| Crystal | System | Method | Remark | Result |
|---|---|---|---|---|
| monoclinic zirconium(IV) oxide | (Sr_Zr–N_O) defect complex, charge -1, on the O site with 3 Zr at 2.05 to 2.16 Å | r2SCAN meta-GGA | - | q_Bader(O) averaged over 2 atoms 3.1 Å from the defect center -1.35 e; O Bader charge (one atom, 3.5 Å from the defect center) -1.37 e; Zr Bader charge (one atom, 3.5 Å from the defect center) 2.64 e; Zr Bader charge (one atom, 3.8 Å from the defect center) 2.63 e; q_Bader(O) averaged over 2 atoms 3.9 Å from the defect center -1.35 e |
| pristine (110) facet of W | ordered monolayer of the thiol C18H38S (R-SH → RS* + ½ H2, R = octadecyl), 4.72 molecules per nm², 1 per cell | optB88-vdW on rev-vdW-DF2 geometries | not checked against measurements; noisy by about 0.05 eV | substrate work function before coating 5.07 eV |